compound & space group & case & theory & d(Ru–Si) of the most stretched bond at shear strain γ = 0% [Å] & d(Ru–Si) of the most stretched bond at shear strain γ = 1.4% [Å] & d(Ru–Si) of the most stretched bond at shear strain γ = 3.5% [Å] & d(Ru–Si) of the most stretched bond at shear strain γ = 7% [Å] & d(Ru–Si) of the most stretched bond at shear strain γ = 10.5% [Å] \\
\hline
RuSi & #221 & in shear on (123) along [11-1], other stresses relaxed & r²SCAN & 2.523 & 2.542 & 2.571 & 2.624 & 2.684 \\